Computed values

Q: What does PBEsol0 give for PbGeCl4 [C2/m]?
A: The calculated band gap is 4.55 eV.